Computed values

r2SCAN run on amorphous InGaZnO4 of low density (5.24 g/cm³), O atom (bonded to 2 Ga and 1 Zn at 1.88 to 2.00 Å), defect-free, quenched sample 3 (remark: such values missed their lab check; a learned potential made the glass) finished: C_Q(¹⁷O) = 5.35 MHz, ηQ = 0.10